## one H2 molecule on free-standing graphene with a Stone-Wales defect, in the van der Waals well
r²SCAN+rVV10 results
max. atomic displacement (sheet): 0.02 angstrom
net spin magnetic moment μ_s: 0.00 Bohr magnetons